First-principles data

Task: estimate the r²SCAN+rVV10 result for Ba$_{3}$Al$_{3}$As$_{5}$ in R-3c, #167.
Answer: formation enthalpy -1.09 eV/atom

Q: What does r²SCAN+rVV10 give for Ba$_{7}$Ag$_{8}$C$_{32}$ in Pmmm, #47?
A: The magnetic moment is 0.00 Bohr magnetons per atom.

Task: estimate the r²SCAN result for the (111) surface plane of CrB-type NiB (slab: large).
Answer: DFT-r2SCAN adsorption energy of atomic hydrogen -0.40 eV, DFT-r2SCAN adsorption energy of atomic chlorine -0.87 eV and r²SCAN adsorption energy difference ΔE_H* − ΔE_Cl* 0.48 eV

Q: What does r²SCAN give for Ag3GdIr3LiO32S8 in P-1?
A: The mean atomic volume is 12.6 Å³/atom.

Q: What does r²SCAN give for Ca4Hf3Ta2N10 in C2/m?
A: The formation enthalpy is -1.63 eV/atom.

Task: estimate the r²SCAN+rVV10, against HSE06's band edges result for hydrogen in an interstitial position (H$_{\mathrm{i}}$) in 2H delafossite AuAlO$_{2}$.
Answer: formation energy of interstitial H⁺ with the Fermi level at the valence band maximum 0.98 eV

Q: What does r²SCAN give for Sc$_{2}$HfAl$_{2}$C$_{4}$ in R-3m, #166?
A: The G-modulus is 139 GPa and the elastic modulus is 331 GPa.

Q: What does HSEsol give for La$_{2}$Lu$_{10}$Mg$_{9}$Ga$_{4}$Ge$_{5}$Ta$_{2}$O$_{48}$ in I-4, #82?
A: The theoretical E$_{g}$ is 5.19 eV.

Q: What does r²SCAN+U give for K$_{2}$Ni$_{2}$Si$_{2}$O$_{7}$ in P6$_{3}$/mcm, #193?
A: The magnetic moment is 0.00 Bohr magnetons per atom.

Q: What does r²SCAN give for WSi$_{2}$P$_{4}$ in R3m, #160 (elements: metals)?
A: The formation energy E$_{f}$ of the most favorable swap defect between two different elements is 6.27 eV.

Task: estimate the r²SCAN result for MgCd8TeS8 in P-31m.
Answer: G-modulus 37 GPa and elastic modulus 96 GPa

Q: What does HSE give for SrSiO$_{3}$ in P-1, #2?
A: The theoretical direct band gap is 6.19 eV.

Q: What does the study of doping limits (r²SCAN, against HSE06's band edges) give for Ag$_{2}$SiF$_{6}$ in C2/m, #12?
A: The E$_{CBM}$ − E$_{pin}$ for n-type doping is 1.65 eV.

Q: What does r²SCAN+rVV10 give for TiNb$_{3}$S$_{6}$ in P6$_{3}$22, #182?
A: The K$_{0}$ is 101 GPa.

Task: estimate the r²SCAN result for Pd$_{2}$B in Pnnm, #58.
Answer: magnetic moment 0.00 Bohr magnetons per atom

Task: estimate the r²SCAN result for CuZnNiTeO$_{6}$ in Ibca, #73.
Answer: K$_{0}$ 163 GPa